compound  case  theory  remark  shortest bond length between an O atom of the adsorbate and an Hf atom of the surface [Å]  shortest bond length between an C atom of the adsorbate and an O atom of the surface [Å]  shortest O-H···O hydrogen bond length, from the adsorbate's H to the acceptor [Å]  largest Δr(C–O) upon adsorption [Å]  largest Δr(O–H) upon adsorption [Å]  maximum adsorption-induced C–C bond length change [Å]
acetic acid adsorbed on bare monoclinic HfO2(001)  coverage 0.95 × 10¹⁴ cm⁻², molecular state  r²SCAN+rVV10  the surface is metastable, as it has a lower form; at best metastable, as a reacted form is lower in r2SCAN+rVV10; a bond of the surface opens  1.99  1.41  2.20  0.143  0.009  0.006